Simulation summary

| compound | space group | functional | result |
|---|---|---|---|
| Ba2RuH6 | Fm-3m | r2SCAN meta-GGA | per-axis rms displacement of Ba atoms from equilibrium at 0 K 0.039 Å; per-axis rms displacement of Ru atoms from equilibrium at 0 K 0.038 Å; per-axis rms displacement of H atoms from equilibrium at 0 K 0.142 Å |
| CsSmO2 | P63/mmc | r2SCAN meta-GGA | per-axis rms displacement of Cs atoms from equilibrium at 0 K 0.041 Å; per-axis rms displacement of Sm atoms from equilibrium at 0 K 0.032 Å; per-axis rms displacement of O atoms from equilibrium at 0 K 0.060 Å |
| FeMgGe2O6 | C2/c | r2SCAN+U | per-axis rms displacement of Mg atoms from equilibrium at 0 K 0.051 Å; per-axis rms displacement of Fe atoms from equilibrium at 0 K 0.041 Å; per-axis rms displacement of Ge atoms from equilibrium at 0 K 0.035 Å; per-axis rms displacement of O atoms from equilibrium at 0 K 0.054 Å |
| takedaite (calcium orthoborate) | - | r2SCAN meta-GGA | per-axis rms displacement of Ca atoms from equilibrium at 0 K 0.048 Å; per-axis rms displacement of B atoms from equilibrium at 0 K 0.054 Å; per-axis rms displacement of O atoms from equilibrium at 0 K 0.060 Å |
| MnNa6S4 | P63mc | r2SCAN meta-GGA | per-axis rms displacement of Na atoms from equilibrium at 0 K 0.074 Å; per-axis rms displacement of Mn atoms from equilibrium at 0 K 0.049 Å; per-axis rms displacement of S atoms from equilibrium at 0 K 0.059 Å |
| beryllium hydroxide | P212121 | r2SCAN meta-GGA | per-axis rms displacement of Be atoms from equilibrium at 0 K 0.061 Å; per-axis rms displacement of O atoms from equilibrium at 0 K 0.059 Å; per-axis rms displacement of H atoms from equilibrium at 0 K 0.128 Å |
| Al2Au2Sr | P4/nmm | r2SCAN meta-GGA | per-axis rms displacement of Sr atoms from equilibrium at 0 K 0.043 Å; per-axis rms displacement of Au atoms from equilibrium at 0 K 0.037 Å; per-axis rms displacement of Al atoms from equilibrium at 0 K 0.055 Å |
| lanthanum oxybromide | P4/nmm | r2SCAN meta-GGA | per-axis rms displacement of La atoms from equilibrium at 0 K 0.034 Å; per-axis rms displacement of O atoms from equilibrium at 0 K 0.057 Å; per-axis rms displacement of Br atoms from equilibrium at 0 K 0.048 Å |
| Ni3O4 | Cmmm | r2SCAN+U | per-axis rms displacement of Ni atoms from equilibrium at 0 K 0.036 Å; per-axis rms displacement of O atoms from equilibrium at 0 K 0.050 Å |
| half-Heusler ScNiBi | F-43m | r2SCAN meta-GGA | per-axis rms displacement of Sc atoms from equilibrium at 0 K 0.045 Å; per-axis rms displacement of Ni atoms from equilibrium at 0 K 0.042 Å; per-axis rms displacement of Bi atoms from equilibrium at 0 K 0.030 Å |
| InScZnS4 | Imma | r2SCAN meta-GGA | per-axis rms displacement of Zn atoms from equilibrium at 0 K 0.048 Å; per-axis rms displacement of Sc atoms from equilibrium at 0 K 0.049 Å; per-axis rms displacement of In atoms from equilibrium at 0 K 0.041 Å; per-axis rms displacement of S atoms from equilibrium at 0 K 0.051 Å |
| V2SiO4 | Pnma | r2SCAN+U | per-axis rms displacement of V atoms from equilibrium at 0 K 0.040 Å; per-axis rms displacement of Si atoms from equilibrium at 0 K 0.040 Å; per-axis rms displacement of O atoms from equilibrium at 0 K 0.052 Å |